Computed values

r2SCAN predicts that Ba3La2Cu4O10 (I4mm) has a magnetic moment of 0.0 μB per atom.